Crystal & System & Method & Remark & Segregation energy from the same sort of site in bulk TiSi2 (negative if bound) (most stable site) [eV] \\
\hline
C54 TiSi$_2$ (113) twin boundary with Cl substituting for Ti & 1.4 solutes/nm², a < b < c setting & DFT (r2SCAN) & not checked against measurements & -3.09 \\